DFT results

Task: estimate the harmonic transition-state theory on r2SCAN+rVV10//rev-vdW-DF2 result for the decomposition of surface-bound RuCl2(CO) to surface-bound RuCl(CO) and chlorine adatom on Ru(0001) (remark: the same calculation in rev-vdW-DF2 missed its lab check on barriers; the saddle is mainly another motion than the bond's breaking).
Answer: log10 of the forward rate constant in s⁻¹ at 200 °C 13.0, log10 of the forward rate constant in s⁻¹ at 300 °C 13.0, log10 of the forward rate constant in s⁻¹ at 400 °C 13.0 and base-10 logarithm of the per-site reverse rate constant in s⁻¹ at 300 °C and unit coverages 6.1

Task: estimate the harmonic transition-state theory on rev-vdW-DF2 result for SiClN(CH3)2* → N(CH3)2* + SiCl* on Si-terminated tetragonal MoSi2(112) (remark: this method missed its lab check on barriers).
Answer: log10 of the forward rate constant in s⁻¹ at 200 °C 11.6, log10 of the forward rate constant in s⁻¹ at 300 °C 11.8 and log10 of the forward rate constant in s⁻¹ at 400 °C 12.0

Task: estimate the harmonic transition-state theory on r2SCAN+rVV10//rev-vdW-DF2 result for the reaction AlCpCl* → Al(Cp)* + Cl* on Al-terminated Al3Ta(110) (remark: the same calculation in rev-vdW-DF2 missed its lab check on barriers).
Answer: log10 of the forward rate constant in s⁻¹ at 200 °C 8.0, log10 of the forward rate constant in s⁻¹ at 300 °C 8.8, log10 of the forward rate constant in s⁻¹ at 400 °C 9.3 and base-10 logarithm of the per-site reverse rate constant in s⁻¹ at 300 °C and unit coverages 12.8

Task: estimate the harmonic transition-state theory on RPBE//rev-vdW-DF2 result for the reaction AlHCl* → AlCl* + H* on Rh(111) (remark: a bond is so stretched that an adsorbate may be little more than its pieces).
Answer: log10 of the forward rate constant in s⁻¹ at 200 °C 13.0, log10 of the forward rate constant in s⁻¹ at 300 °C 13.1 and log10 of the forward rate constant in s⁻¹ at 400 °C 13.1

Task: estimate the harmonic transition-state theory on RPBE//rev-vdW-DF2 result for Mo(CH2CHCH2)(CH2CHCH)(ads) → Mo(CH2CHCH2)(ads) + CH2CHCH(ads) on Mo(110) (remark: the barrier may be too low, as DFT didn't follow the whole path).
Answer: log10 of the forward rate constant in s⁻¹ at 200 °C 2.5, log10 of the forward rate constant in s⁻¹ at 300 °C 4.3, log10 of the forward rate constant in s⁻¹ at 400 °C 5.6 and base-10 logarithm of the per-site reverse rate constant in s⁻¹ at 300 °C and unit coverages 5.3

Task: estimate the harmonic transition-state theory on optB88-vdW//rev-vdW-DF2 result for the reaction Ir(MeCp)(chd)* + O* → Ir(MeCp)* + cyclo[CH(O)CHCH2CH2CHCH]* on Ir(111) precovered with 7.4 O per nm² (1.61 nm² cell, chd: 1,3-cyclohexadiene) (remark: the same calculation in rev-vdW-DF2 missed its lab check on clean surfaces' barriers; an adsorbed state may be short-lived; the path may rise further; only an estimate, as no saddle converged; may be too fast, as any rise to the separated fragments isn't counted).
Answer: base-10 logarithm of the per-site forward rate constant in s⁻¹ at 200 °C and unit coverages -0.9, base-10 logarithm of the per-site forward rate constant in s⁻¹ at 300 °C and unit coverages 1.5 and base-10 logarithm of the per-site forward rate constant in s⁻¹ at 400 °C and unit coverages 3.2

Q: What does harmonic transition-state theory on r2SCAN+rVV10//rev-vdW-DF2 give for the decomposition of surface-bound CCCHO to surface-bound CHCC and oxygen adatom on Cu(111) (remark: the same calculation in rev-vdW-DF2 missed its lab check on barriers)?
A: The log10 of the forward rate constant in s⁻¹ at 200 °C is -2.9, the log10 of the forward rate constant in s⁻¹ at 300 °C is -0.4, the log10 of the forward rate constant in s⁻¹ at 400 °C is 1.4 and the base-10 logarithm of the per-site reverse rate constant in s⁻¹ at 300 °C and unit coverages is 4.4.

Q: What does harmonic transition-state theory on optB88-vdW//rev-vdW-DF2 give for Cl atom transfer from adsorbed SiCl2CH3 to the Si-terminated Mo3Si(110) surface, leaving SiClCH3* (remark: the same calculation in rev-vdW-DF2 missed its lab check on barriers)?
A: The log10 of the forward rate constant in s⁻¹ at 200 °C is 9.8, the log10 of the forward rate constant in s⁻¹ at 300 °C is 10.3, the log10 of the forward rate constant in s⁻¹ at 400 °C is 10.6 and the base-10 logarithm of the per-site reverse rate constant in s⁻¹ at 300 °C and unit coverages is 10.8.

Task: estimate the harmonic transition-state theory on r2SCAN+rVV10//rev-vdW-DF2 result for the reaction Ru(CH2C(CH)CH2)(CO)3* → Ru(CO)3* + CH2C(CH)CH2* on Al-terminated RuAl(100) (remark: the same calculation in rev-vdW-DF2 missed its lab check on barriers).
Answer: log10 of the forward rate constant in s⁻¹ at 200 °C 8.4, log10 of the forward rate constant in s⁻¹ at 300 °C 9.3, log10 of the forward rate constant in s⁻¹ at 400 °C 9.9 and base-10 logarithm of the per-site reverse rate constant in s⁻¹ at 300 °C and unit coverages 2.6

Q: What does harmonic transition-state theory on r2SCAN+rVV10//rev-vdW-DF2 give for the reaction Al(CH2CHCH2)I* → AlI* + CH2CHCH2* on Al/Ir-terminated IrAl(110) (remark: the same calculation in rev-vdW-DF2 missed its lab check on barriers)?
A: The log10 of the forward rate constant in s⁻¹ at 200 °C is 9.3, the log10 of the forward rate constant in s⁻¹ at 300 °C is 9.9, the log10 of the forward rate constant in s⁻¹ at 400 °C is 10.3 and the base-10 logarithm of the per-site reverse rate constant in s⁻¹ at 300 °C and unit coverages is 5.8.

Task: estimate the harmonic transition-state theory on r2SCAN+rVV10//rev-vdW-DF2 result for the surface reaction CH3CCH3* → CH3CCH2* + H* on the Al-terminated γ-TiAl(110) surface (remark: the same calculation in rev-vdW-DF2 missed its lab check on barriers; the slab's lower magnetic state isn't used).
Answer: log10 of the forward rate constant in s⁻¹ at 200 °C 5.6, log10 of the forward rate constant in s⁻¹ at 300 °C 7.0, log10 of the forward rate constant in s⁻¹ at 400 °C 7.9 and base-10 logarithm of the per-site reverse rate constant in s⁻¹ at 300 °C and unit coverages 0.6

Task: estimate the harmonic transition-state theory on rev-vdW-DF2 result for the reaction Al(CH3CH(CH2)CH3)2(Cp)* → Al(CH3CH(CH2)CH3)(Cp)* + CH3CH(CH2)CH3* on Al/Sc-terminated Al3Sc(111) (remark: this method missed its lab check on barriers).
Answer: log10 of the forward rate constant in s⁻¹ at 200 °C 6.8, log10 of the forward rate constant in s⁻¹ at 300 °C 7.8, log10 of the forward rate constant in s⁻¹ at 400 °C 8.5, base-10 logarithm of the per-site reverse rate constant in s⁻¹ at 300 °C and unit coverages 5.7 and log10 of the reaction probability per gas-surface collision at 300 °C 0.0

Q: What does harmonic transition-state theory on optB88-vdW//rev-vdW-DF2 give for the dissociation of adsorbed Al(CH3CH(CH2)CH3)Cl into adsorbed AlCl and CH3CH(CH2)CH3 on Al-terminated Al3Ti(110) (remark: the same calculation in rev-vdW-DF2 missed its lab check on barriers)?
A: The log10 of the forward rate constant in s⁻¹ at 200 °C is 8.0, the log10 of the forward rate constant in s⁻¹ at 300 °C is 8.8, the log10 of the forward rate constant in s⁻¹ at 400 °C is 9.3 and the base-10 logarithm of the per-site reverse rate constant in s⁻¹ at 300 °C and unit coverages is 12.4.

Task: estimate the harmonic transition-state theory on RPBE//rev-vdW-DF2 result for the reaction SiFI* → SiF* + I* on Si-terminated CoSi2(111).
Answer: log10 of the forward rate constant in s⁻¹ at 200 °C 7.6, log10 of the forward rate constant in s⁻¹ at 300 °C 8.5, log10 of the forward rate constant in s⁻¹ at 400 °C 9.2 and base-10 logarithm of the per-site reverse rate constant in s⁻¹ at 300 °C and unit coverages 5.0

Q: What does harmonic transition-state theory on RPBE//rev-vdW-DF2 give for the decomposition of surface-bound CH2C(CH)OH to surface-bound CH2C(CH)O and hydrogen adatom on Pt(111)?
A: The log10 of the forward rate constant in s⁻¹ at 200 °C is 5.4, the log10 of the forward rate constant in s⁻¹ at 300 °C is 6.7, the log10 of the forward rate constant in s⁻¹ at 400 °C is 7.7 and the base-10 logarithm of the per-site reverse rate constant in s⁻¹ at 300 °C and unit coverages is 5.8.

Q: What does harmonic transition-state theory on RPBE//rev-vdW-DF2 give for the surface reaction CH2CHCH2NC* → CH2CHCHNC* + H* on the Ni-terminated δ-Ni2Si(100) surface (axes b < a < c)?
A: The log10 of the forward rate constant in s⁻¹ at 200 °C is 3.2, the log10 of the forward rate constant in s⁻¹ at 300 °C is 4.9, the log10 of the forward rate constant in s⁻¹ at 400 °C is 6.1 and the base-10 logarithm of the per-site reverse rate constant in s⁻¹ at 300 °C and unit coverages is 7.6.